DFT results

| crystal | space group | functional | ΔH_f [eV per atom] |
|---|---|---|---|
| MgPt₂Si₂ | C2/m | r2SCAN meta-GGA | -0.73 |
| Sc₃Pd₂Al₃Si | P-62m | r2SCAN+SOC | -0.77 |